At the r²SCAN (on a learned potential's structures, which DFT didn't relax again where its forces were small, with any size correction from that potential's own relaxations) level, wurtzite-derived MoZn3N4 shows an interstitial Cu migration barrier along the lowest-energy path of 0.611 eV. At the HSE06 level, Ca2ZrTiGe2O10 (P-1) shows a calculated minimum direct band gap of 5.13 eV, a bandgap calculated with spin–orbit coupling (SOC) of 4.99 eV, a mass density of 4.30 g/cm3 and an energy above the convex hull of competing phases of 3 meV per atom. At the r²SCAN+rVV10 level, Hf3ScS6 (C2/m) shows a mass density of 6.45 g/cm3, an energy above the convex hull of competing phases of 1 meV per atom, an atomization energy per atom of 6.18 eV/atom and a total DOS at the Fermi energy of 0.42 per eV per atom. According to r²SCAN, Sr2TeF2 (P-3m1) has an atomic volume of 24.5 Å³ per atom.